Calculated properties

DLPNO-CCSD(T)/CBS//B3LYP-D4 plus ωB97M-V/SMD solvation run on rupture of the Si–N linkage upon H₂F₃⁻ attack on Si(NH₂)(OH)₂–NH₂ (a molecular model of silicon nitride) in aqueous media, 3 additional explicit water molecules, 1 M etchant, associative mechanism (remark: this method missed its lab check; ωB97M-V's Si-N barriers are far below those from measured etch rates) finished: Gibbs free energy barrier at 25 °C (largest rise from the reactants or any preceding minimum) = 36.6 kJ/mol, log10(k_Eyring/s⁻¹) per bond at 25 °C with 1 mol/L etchant = 6.4
LAK on r²SCAN geometries run on amorphous indium gallium oxide with an atomic In:Ga ratio of 2:1, O atom (bonded to 4 In; 3.04 Å from the defect) at an O vacancy with one H 4.1 Å away (charge -1; as H on metal; the missing O was bonded to 1 In and 2 Ga; the metals nearest to the vacant site are In at 1.6 Å, In at 1.6 Å, In at 2.9 Å, In at 3.2 Å and Ga at 3.5 Å) (remark: such values missed their lab check; a learned potential made the glass; metals trap two of the electrons, and in HSE06 such forms are almost never as stable as charge +1) finished: C_Q (e²qQ/h) of ¹⁷O = 2.93 MHz
LC-ωPBE-D3(BJ)/SMD//B3LYP-D4 run on F⁻-induced cleavage of the Si-C bond of Si(OH)₃-C₆H₅ in water (cluster model of an as-deposited or plasma-treated low-k film), 3 additional explicit water molecules, 1 M etchant, associative mechanism (remark: this method missed its lab check) finished: Gibbs free energy barrier at 25 °C (largest rise from the reactants or any preceding minimum) = 150.2 kJ/mol, log10(k_Eyring/s⁻¹) per bond at 25 °C with 1 mol/L etchant = -13.5
HSE06 hybrid DFT run on oxygen vacancy near the a-La₂O₃/a-HfO₂ interface, 3.5 Å from interface 1 in a-La₂O₃, coordinated by 4 La (remark: one site in one model; a metastable level; the glass itself may hold the carrier; the defect moves or rebonds away from this site; includes a wider rearrangement of the stack; not converged with the cell's size; a lower structure may be missing; this method missed its lab check; includes rebonding) finished: ε_vert(+1→+2) − E_VBM(a-La₂O₃) = 2.91 eV, configuration coordinate displacement ΔQ for the +2/+1 transition = 16.9 amu^½ Å
r2SCAN meta-GGA run on magnesium fluoride (MgF₂) (P4₂/mnm, #136), rutile-type, pulled along [100] with all other stress components at zero finished: lateral strain in the [010] direction at 1% elongation = -0.6 %, lateral strain in the [010] direction at 2.5% elongation = -1.5 %, lateral strain in the [010] direction at 5% elongation = -3.0 %, lateral strain in the [010] direction at 7.5% elongation = -4.4 %, lateral strain in the [010] direction at 10% elongation = -5.7 %, lateral strain in the [010] direction at 12.5% elongation = -7.0 %
DFT (PBEsol) run on amorphous HfO₂ with a surface OH density of 6.7 nm⁻², band of the Hf-Cl stretch of Cl bonded to Hf (mixed with the antisymmetric Hf-O stretch of OH bonded to two Hf; Hf-O stretch of OH bonded to two Hf; 2 modes per cell) at the reacting site before the step O-H* + O-HfCl3* → (O)2HfCl2* + HCl (earlier: HfCl4 binds at O-H and loses Cl as HCl), computational cell 1.2 nm² in area (remark: not checked against measurements; one small patch, and a learned potential made the glass; less sure, as it couples to atoms that were held) finished: IR band intensity per simulation cell (electric field along the surface normal) = 1.9 km/mol
r²SCAN+rVV10 run on isopropyl alcohol adsorbate on the bare Al(111) surface, molecularly adsorbed at 0.91 per nm² (remark: some Bader basins are ill defined) finished: net Bader charge of the adsorbate = -0.11 e
r²SCAN on HSE06 geometries run on 4H-silicon carbide, Cl(C)–N(C) center, 4H polytype, charge +1, spin 1/2, on the hexagonal site of C and the hexagonal site of C, about C1 symmetry, nucleus: C with 4 Si at 1.83 to 1.91 Å, 1.83 Å from the atom with the most spin finished: atomic spin population (Voronoi partitioning) = 0.027 electrons
harmonic transition-state theory on r²SCAN+rVV10//rev-vdW-DF2 run on *CH₃OH → *CH₃O + *H on Ir(211) predosed with fluorine to 12.8 atoms nm⁻², slab area 1.09 × 10⁻¹⁴ cm² per cell (remark: the same calculation in rev-vdW-DF2 missed its lab check on clean surfaces' barriers; the barrier may be far too high, as the path may not begin at the reactant's lowest pose; any barrier to entering the layer is left out) finished: log10 of the reactive sticking probability at 300 °C, assuming no blocking by the layer = -4.1
optB88-vdW//rev-vdW-DF2 run on MoBr₄* → MoBr₃* + Br* on Mo(110) already carrying 10.7 × 10¹⁴ CO/cm², slab area 1.12 × 10⁻¹⁴ cm² per cell (remark: the same calculation in rev-vdW-DF2 missed its lab check on clean surfaces' barriers; any barrier to entering the layer is left out) finished: transition-state energy relative to the gas-phase reactant = -1.42 eV
r²SCAN-D4//ωB97X-D3(BJ) run on gas-phase dissociative electron attachment e⁻ + Ti(CH2Ph)Cl3 → Ti(CH2Ph)Cl2 + Cl⁻ (remark: not checked against measurements) finished: reaction threshold energy from thermochemistry at 0 K = 0.55 eV
PBE0-D3(BJ) on r²SCAN+rVV10 geometries run on bridged organosilica glass (SiCOH) with 25% CH₂ and 75% O bridges (simulated as Si₃₂C₁₆O₄₈H₃₂), reaction Si-O + H2S → Si-SH + H-O of one molecule with one Si-O bond, a single 1.63 Å bond, picked for its low TS energy, between the attacked Si (bound to 3 O, 1 C) and the leaving O (bound to 2 Si, bond angle 138°) (remark: barely checked against measurements; the glass is a bond-switching model; probably about 0.2 eV too low, to judge by coupled cluster on molecules) finished: transition state energy ETS (referenced to the free gas and pristine glass) = 1.38 eV, transition-state energy above the molecule's lowest state beside the bond = 1.89 eV
r²SCAN+rVV10 run on LaF₃(0001) slab, ligand transfer F* + Al(CH3)3 → CH3* + AlF(CH3)2, which hands CH3 to a top La atom (originally bonded to 9 F; already with 2 CH3 in place of as many F), periodic surface cell, 1.33 nm² in area finished: carbon-lanthanum distance in the transition-state geometry, for the bond that forms = 2.68 Å, aluminum-fluorine distance in the transition-state geometry, for the bond that forms = 1.77 Å, r(Al-C) at the TS, bond broken = 2.74 Å, F-La distance at the transition state, a bond that the reaction breaks, shorter of two = 2.52 Å, F-La interatomic distance at the saddle point, longer of two bonds the reaction breaks = 2.57 Å, lower bound on ν‡, the imaginary frequency at the saddle point = 186 cm^-1
r²SCAN-D4//ωB97X-D3(BJ) run on reactant complex of the gas-phase abstraction Pt(CH3)2(cod) + NH2 → Pt(cyclo[CH2CH2CHCHCH2CHCHCH])(CH3)2 + NH3, doublet; cod: 1,5-cyclooctadiene (remark: not checked against measurements) finished: enthalpy relative to the separated reactants at 298 K = -43.8 kJ/mol
binary-encounter-Bethe (BEB) theory on G0W0 levels//ωB97X-D3(BJ) run on gaseous C5F12, name: perfluoropentane (remark: not checked against measurements) finished: total electron-impact ionization cross section at 15 eV = 0.0756 Å², total electron-impact ionization cross section at 20 eV = 1.74 Å², total electron-impact ionization cross section at 30 eV = 7.64 Å², total electron-impact ionization cross section at 50 eV = 15.0 Å², total electron-impact ionization cross section at 70 eV = 18.5 Å², total electron-impact ionization cross section at 100 eV = 20.3 Å²
PBE0-D3(BJ)//ωB97X-D3(BJ) run on gas-phase dissociative electron attachment e⁻ + Y(NEtMe)2(OH) → Y(NEtMe)2 + OH⁻ (remark: not checked against measurements) finished: reaction threshold energy from thermochemistry at 0 K = 3.63 eV
LAK with a full core hole on r²SCAN geometries run on In-Ga-Zn oxide (amorphous, 2:1:3 metal atomic ratio), random O atom, no defects introduced (remark: such values missed their lab check; a learned potential made the glass) finished: center of gravity of the O K-edge absorption from 528 to 548 eV (mean of the 5 sites coordinated to 2 In, 1 Ga and 1 Zn, with 1 eV broadening, energy scale calibrated to the measured ZnO peak) = 538.62 eV, O K-edge XAS centroid (528–548 eV, 1 eV broadening, calibrated to the measured ZnO peak), averaged over the 8 sites bonded to 2 In and 2 Zn = 538.29 eV, O K-edge XAS centroid (528–548 eV, 1 eV broadening, calibrated to the measured ZnO peak), averaged over the 6 sites bonded to 3 In and 1 Zn = 538.26 eV, center of gravity of the O K-edge absorption from 528 to 548 eV (mean of the 4 sites coordinated to 1 In, 1 Ga and 1 Zn, with 1 eV broadening, energy scale calibrated to the measured ZnO peak) = 538.35 eV, center of gravity of the O K-edge absorption from 528 to 548 eV (mean of the 11 sites coordinated to 1 In, 1 Ga and 2 Zn, with 1 eV broadening, energy scale calibrated to the measured ZnO peak) = 538.43 eV, O K-edge XAS centroid (528–548 eV, 1 eV broadening, calibrated to the measured ZnO peak), averaged over the 4 sites bonded to 1 In and 3 Zn = 538.57 eV
HSE06-D3(BJ)//r²SCAN+rVV10 run on alpha-AlF₃ (01-12) slab with one surplus AlF₃ formula unit on the surface, reaction Al(acnac)3* → Al(acnac)3(g) (acnac = 4-iminopent-2-en-2-olate) at the added Al atom (originally bonded to 5 F), periodic surface cell, 1.92 nm² in area (remark: not checked against measurements; a state may be metastable; crowded by its periodic images) finished: etch product desorption energy = 4.17 eV
r²SCAN+rVV10 run on near-interface V_O, amorphous HfO₂ on 1L WSe₂, 2.0 Å from interface 1 in a-HfO₂, coordinated by 3 Hf (remark: one site in one model; the defect moves or rebonds away from this site; includes a wider rearrangement of the stack; a lower structure may be missing; the same calculation in HSE06 missed its lab check) finished: effective U for charge state +1 = -0.24 eV
HSE06-D3(BJ)//r²SCAN+rVV10 with a CCSD(T) cluster correction run on Si(110) whose top-layer Si atoms each carry one H, etch step (*Si)(*SiH)2SiI + I(g) → (*SiH)2SiI2 + *Si• (I• breaking the Si-Si back bond), periodic surface cell, 1.25 nm² in area (remark: this method missed its lab check on barriers; semilocal DFT tends to lower or remove radicals' barriers) finished: E(TS) − E(adsorbed state) = 0.83 eV, backward reaction barrier = 0.72 eV
rev-vdW-DF2//r²SCAN+rVV10 run on pristine In₀.₅Ga₀.₅As(110), etch step *InF + HF(g) → *InF-F + H (on 1 As) (HF splitting its H-F bond; once the site has reacted with 1 HF), simulation box with 1.46 nm² in-plane area (remark: not checked against measurements; a higher saddle may lie on the way; other bonds change too; the alloy is an ordered stand-in; the product isn't quite the equation's; the saddle covers only a later part of the step; the saddle covers only part of the step) finished: ΔE‡_rev = 0.40 eV
r2SCAN meta-GGA run on gallium nitride (GaN) (P6₃mc, #186), Sc on Ga's site at the threading edge (a-type) dislocation, Burgers vector 1/3⟨11-20⟩, line along [0001], glide plane (1-100), core structure: 5/7 ring, one defect per 10.4 Å of line finished: Sc nearest-neighbour distance at the dislocation core (q = 0) = 2.09 Å, net atomic charge of Sc at the dislocation core from Löwdin population analysis, charge state 0 = 1.29 e, distance r from the core center, most stable site, charge state 0 = 3.7 Å, percentage excess in Voronoi volume, in the pristine core, at its preferred site in charge state 0 = 14.3 %
r²SCAN+rVV10//rev-vdW-DF2 run on the reaction N2O* → NO* + N* on Ru(0001) precovered with 1.3 hfac per nm², 1.59 nm² cell, hfac: hexafluoroacetylacetonate (remark: the same calculation in rev-vdW-DF2 missed its lab check on clean surfaces' barriers) finished: intrinsic activation energy of the surface step, from the adsorbed reactant = 0.14 eV, activation energy of the reverse reaction from the separately adsorbed products = 2.51 eV, transition-state energy relative to the gas-phase reactant = -1.28 eV
ωB97M-V/SMD//B3LYP-D4 run on first transition structure for scission of the Zr-O bond of Zr(OH)₃-OZr(OH)₃, a molecular model of ZrO₂, by the F⁻ ion in water, no further explicit waters, etchant at 1 mol/L, a path on which the metal first binds the new group; at this point: Zr-F forms finished: Zr-O WBO (bond to leaving group) = 0.89, IAO-derived charge of the zirconium center = 1.80 e, partial charge on the leaving oxygen from intrinsic atomic orbital analysis = -0.86 e, Wiberg bond index (WBI) for the incipient Zr–F bond = 0.05
RPBE//r²SCAN+rVV10 run on unpassivated Ni(111) surface, reaction TiCl4 → TiCl3* + Cl* (dissociative adsorption), slab model with a 0.83 nm² lateral cell (remark: not checked against measurements) finished: precursor-state adsorption energy before reaction (negative = bound) = 0.00 eV, reaction energy ΔE, separated reactants → product = 0.01 eV, reaction energy at the most stable site found, from separated reactants to product = -0.26 eV
r²SCAN+rVV10 run on AlN(10-10), with one OH on each top Al and one H on each top N, etch step *Al + *OH + HCl(g) + H2O(g) → *Al-Cl + H2O(g) + H2O(g) (HCl turning OH into H2O, with H2O as the proton's relay), 0.93 nm² cell (remark: the saddle covers only a later part of the step; the surface is metastable, as it has a lower form; charges from the smooth valence density) finished: Bader charge on the reacting Al in the TS = 2.42 e, Bader charge on the reacting Cl in the TS = -0.82 e
transition-state theory with Eckart tunneling on PBE0-D3(BJ)//ωB97X-D3(BJ) run on the gas-phase abstraction SiH(N(CH3)2)3 + O → SiH(N(CH2)(CH3))(N(CH3)2)2 + OH (remark: overstated, as the saddle lies below the reactants) finished: log10 of the bimolecular rate constant in cm³/(molecule·s) at 100 °C (high-pressure limit) = -9.5, log10 of the bimolecular rate constant in cm³/(molecule·s) at 200 °C (high-pressure limit) = -9.8, log10 of the bimolecular rate constant in cm³/(molecule·s) at 300 °C (high-pressure limit) = -10.0, log10 of the bimolecular rate constant in cm³/(molecule·s) at 400 °C (high-pressure limit) = -10.2
HSE06 hybrid DFT run on low quartz (silica), Mg(Si)–S(O) center, charge -1, spin 1/2, about C1 symmetry, nucleus: Mg with 3 O at 1.83 to 1.89 Å and 1 S at 2.53 Å, part of the defect, 2.53 Å from the atom with the most spin finished: CQ(²⁵Mg) = 27.1 MHz, ηQ = 0.42, atomic spin population (Voronoi partitioning) = -0.003 electrons, net s-electron spin within the atom's projector augmented-wave sphere = -0.001 electrons, integrated p spin density inside the atomic PAW sphere = -0.001 electrons
r²SCAN molecular dynamics run on disilicon dinitride oxide (Si₂N₂O), recoiling N atom, sinoite phase, lattice parameters c < b < a, knock-on atom bound to 3 Si, supercell of 200 atoms at 0 K, launched with 17.2 eV in the [-0.17 1 -0.64] direction, 54° from head-on toward a bonded neighbour, Si atom 1.0 Å ahead and 1.4 Å off the launch line, single run finished: closest approach between any oxygen atom and any silicon atom in the cell = 1.54 Å, closest approach between any two silicon atoms in the cell = 2.46 Å
LAK on r²SCAN geometries run on amorphous indium zinc oxide with an atomic In:Zn ratio of 1:5, Zn atom (bonded to 3 O and 1 H; to 4 O without the defect; 1.81 Å from the defect) at an O vacancy holding one H (charge -1; as H on metal; the missing O was bonded to 2 In and 2 Zn; nearest metals Zn at 1.8 Å, Zn at 2.0 Å, In at 2.3 Å, In at 2.7 Å and Zn at 3.4 Å) (remark: such values missed their lab check; a learned potential made the glass; it may ionize in a larger cell; metals trap two of the electrons, and in HSE06 such forms are almost never as stable as charge +1) finished: ⁶⁷Zn quadrupolar coupling constant C_Q = 24.1 MHz
RPBE ΔSCF on r²SCAN+rVV10 geometries run on uncovered (111) face of platinum, Cl atom (in Cl3Si; bonded to Si; one of 3 alike) of reacted Si2Cl6 (split into Cl3Si (on Pt), Cl2Si (on Pt) and Cl (on Pt)), surface concentration Γ = 0.94 nm⁻² (remark: its lab check passed, but had no case like this; other products may be lower) finished: Cl 2p3/2 binding energy (referenced to the Fermi level, calibrated to one measured line) = 198.76 eV
rev-vdW-DF2 run on OOH adsorbed on Rh(111) precovered with 1.9 (MeCp) per nm², 1.57 nm² cell (remark: this method missed its lab check on clean surfaces; an adsorbed state may be short-lived) finished: formation energy relative to H₂O(g) and H₂(g) = 2.86 eV